DFT (r2SCAN) gives V2Ru2Ge (space group I4/mmm, No. 139) a ρ(300 K) for 8 nm × 8 nm wire from r2SCAN of 37.9 uOhm cm.

DFT (r2SCAN) predicts that CoPdAs4 (space group P21/c) has a ρ(300 K) for 8 nm × 8 nm wire from r2SCAN of 86.1 uOhm cm.

DFT (r2SCAN) predicts that MgAl (space group P4/mmm, No. 123) has a ρ(300 K) for 8 nm × 8 nm wire from r2SCAN of 10.4 uOhm cm.

DFT (r2SCAN) predicts that ordered Mg0.5Zn0.5Ga (space group P4/mmm, No. 123) has a ρ(300 K) for 8 nm × 8 nm wire from r2SCAN of 15.7 uOhm cm.

DFT (r2SCAN) predicts that TiTaSi (space group Fmmm, No. 69) has a ρ(300 K) for 8 nm × 8 nm wire from r2SCAN of 23.8 uOhm cm.

DFT (r2SCAN) gives rocksalt lanthanum monoselenide a ρ(300 K) for 8 nm × 8 nm wire from r2SCAN of 34.5 uOhm cm.

DFT (r2SCAN) gives ordered Mg0.5Zn0.5Ag (space group Fm-3m, No. 225) a ρ(300 K) for 8 nm × 8 nm wire from r2SCAN of 15.0 uOhm cm.

DFT (r2SCAN) predicts that Nb3Ir (space group Pm-3n, No. 223) has a ρ(300 K) for 8 nm × 8 nm wire from r2SCAN of 43.1 uOhm cm.

DFT (r2SCAN) predicts that MgNi3Si2 (space group Imm2, No. 44) has a ρ(300 K) for 8 nm × 8 nm wire from r2SCAN of 44.9 uOhm cm.

DFT (r2SCAN) predicts that SrTa2Os2 (space group I4/mmm, No. 139) has a ρ(300 K) for 8 nm × 8 nm wire from r2SCAN of 53.0 uOhm cm.

DFT (r2SCAN) predicts that InZr3N2 (space group P63/mmc, No. 194) has a ρ(300 K) for 8 nm × 8 nm wire from r2SCAN of 114.1 uOhm cm.

DFT (r2SCAN) predicts that rocksalt titanium carbide has a ρ(300 K) for 8 nm × 8 nm wire from r2SCAN of 31.8 uOhm cm.